{"formula": "interstitial O at the interface between SiO₂ and Si₀.₇₅Ge₀.₂₅(001) strained to the Si lattice", "case": "1.9 Å into the amorphous SiO2 from interface 1, bonded to 1 Ge + 2 Si at charge +1, bonded to 2 Si at charge -2", "xc": "HISS", "remark": "one site in one model; one charge is only metastable; the same calculation in HSE06 missed its lab check", "transition level above valence band of Si0.75Ge0.25 (0/-1) [eV]": 2.55}
{"formula": "Ge vacancy near the interface in a HfO₂/SiO₂/Si₀.₇₅Ge₀.₂₅(001) stack, Si₀.₇₅Ge₀.₂₅ strained to Si", "case": "3.1 Å into the Si0.75Ge0.25 from interface 4, the lower (001) face of Si0.75Ge0.25 against SiO2, at a site bonded to 2 Ge + 2 Si", "xc": "HSE06", "remark": "one site in one model; one charge is only metastable; not converged with the cell's size; this method missed its lab check", "transition level above valence band of Si0.75Ge0.25 (+2/+1) [eV]": -0.21, "transition level below conduction band of Si0.75Ge0.25 (+2/+1) [eV]": 1.12, "transition level above valence band of amorphous HfO2 (+2/+1) [eV]": 3.29, "transition level below conduction band of amorphous HfO2 (+2/+1) [eV]": 2.27, "transition level above valence band of amorphous SiO2 (+2/+1) [eV]": 3.86, "transition level below conduction band of amorphous SiO2 (+2/+1) [eV]": 3.62}